At the r²SCAN+rVV10 level, TiCo6P4 (space group P-6m2) shows a density of states within about 0.4 eV of the Fermi level of 0.752 states/eV per atom.
According to r²SCAN, Zr5C3N2 (space group R-3m) has a lattice constant a of 3.297 Å and a lattice constant c of 40.43 Å.